compound  space group  case  method  remark  result  measured
InAsO2  R-3m  -  SCAN  -  calculated band gap 0.00 eV  -
Li2TaNbO6  Amm2  +0.5% biaxial strain in the (001) plane  vdW-DF2  -  elastic strain energy 0.289 meV/atom; direction-averaged in-plane stress σip (positive for tension) 0.625 GPa  -
Sb3AsO2S4  Cm  -  r2SCAN+D3(BJ)  doubtful: the cell and its end members may not have kept one structure  energy relative to the composition-weighted average of As2OS2 and Sb2OS2 in their Cmc21 forms 13.84 meV/atom  -
KCs2I3  P-3m1  -  DFT (PBEsol)  -  compression modulus 11 GPa  -
HfMgBaSe4  P4/nbm  -  r2SCAN meta-GGA  doubtful  reciprocal of the direction-averaged inverse hole effective mass 1.431 m0  -
ordered Hf0.5Zr0.5Rh3  P4/mmm  constrained to the HfNbRh6 lattice  DFT (PBEsol)  -  phonon-limited basal-plane resistivity at 300 K 10.51 micro-ohm cm; 300 K lattice-scattering resistivity along c 10.28 micro-ohm cm; λep 0.327; electron mean free path λ (300 K) 8.851 nm  -
Mg2BeS3  Cc  -  r2SCAN meta-GGA  without LO-TO splitting  top zone-centre optical mode 504 cm^-1  -
sinoite (Si2N2O)  -  +4.5% (001) biaxial strain, out-of-plane dimension fixed  r2SCAN meta-GGA  -  elastic strain energy 60.40 meV/atom; direction-averaged in-plane stress σip (positive for tension) 17.98 GPa  -
Al3NiTi2  P3m1  -  DFT (PBEsol)  -  electronic DOS in a window of about ±0.2 eV centered on the Fermi energy 0.759 states/eV per atom  -
InHf4  Immm  -  PET-OMAD-S (machine-learned potential)  -  V/N 21.5 A^3/atom  -
PbSrSe2  C2/m  constrained to the SrSnSe2 lattice  DFT (PBEsol)  without LO-TO splitting  top zone-centre optical mode 163 cm^-1  -
Na2AgAsSe4  I-4  -  r2SCAN+D3(BJ)  -  formation energy per atom -0.58 eV atom⁻¹  -
Bi2AsSe  C2/m  -  BEEF-vdW  -  electronic DOS in a window of about ±0.4 eV centered on the Fermi energy 0.467 states/eV per atom  -
Cu2Ba  P6/mmm  -  HSE06 hybrid DFT  -  c13 23.68 GPa; c33 47.24 GPa; c44 20.34 GPa; polycrystalline Poisson's ratio ν (Hill average) 0.279; polycrystalline longitudinal elastic wave velocity vl 3.219 km s⁻¹; vt (polycrystal) 1.783 km s⁻¹  -
ordered Cd0.25Hg0.25Zn0.5Te  P-42m  -  Stillinger-Weber (force field)  -  VRH shear modulus G 18.30 GPa; isotropic Young's modulus in the Voigt–Reuss–Hill (VRH) scheme 48.65 GPa; c11 67.95 GPa; c12 40.70 GPa; c13 36.32 GPa; c33 64.99 GPa  -
ordered W1.5Mo1.5Pt  P-4m2  -  HSE06 hybrid DFT  -  V/N 15.3 A^3/atom  -
Cd5MgS4TeSe  Pm  -  DFT (PBEsol)  -  compression modulus 54 GPa  -
InEu3O  Pm-3m  -  HSE06 hybrid DFT  -  V/N 27.1 A^3/atom  -
AlBN2  Pmn2_1  pressurized to 12 GPa  r2SCAN meta-GGA  without LO-TO splitting  top zone-centre optical mode 1037 cm^-1  -
Cs2PbSe2O8  R-3m  -  DFT-LDA  -  frequency of the lowest Γ-point optical mode (negative values denote imaginary frequencies) -34.39 cm^-1  -
cuprite (Cu2O)  -  +2.25% strain along the [111] axis, no transverse cell relaxation  HSE12s  -  calculated band gap 2.21 eV  unstrained Cu2O (Pn-3m): band gap 2.2 eV (0 K)
AgV  P4/nmm  constrained to the TiAg lattice  revTPSS  -  net magnetization 0.50 Bohr magnetons per atom  -
ordered Sc0.4In0.2Al0.4N  C2/m  -  DFT (PBEsol)  without LO-TO splitting  top zone-centre optical mode 698 cm^-1  -
Ca4AsSbO  I4mm  (100)-plane biaxial strain: +1.6%  v2-sregTM  -  calculated lowest direct bandgap 1.404 eV  -